{"compound": "DB_In (back bonds to 2 P + 1 O) near the Al₂O₃/InP interface on the In-terminated (001) face of InP", "system": "0.4 Å from interface 1 into the InP, whose upper (001) face is cation-terminated and abuts Al₂O₃", "method": "r2SCAN", "remark": "one site in one model; includes a wider rearrangement of the stack; the same calculation in HSE06 failed its lab check on Si and SiC", "transition level above valence band of InP (+1/0) [eV]": 0.99}
{"compound": "interstitial H near the interface of HfO2 on In-terminated InP(001)", "system": "0.1 Å into the amorphous HfO2 from interface 2, the lower cation-terminated (001) face of InP against HfO2, bonded to 1 O at charge +1, bonded to 1 O at charge -1", "method": "HSE06", "remark": "one site in one model; one charge is only metastable; the H stays a proton, with its electrons on the stack's own atoms; this method missed its lab check", "transition level above valence band of InP (+1/0) [eV]": 1.84, "transition level below conduction band of InP (+1/0) [eV]": -0.52, "transition level above valence band of amorphous HfO2 (+1/0) [eV]": 3.38, "transition level below conduction band of amorphous HfO2 (+1/0) [eV]": 2.17}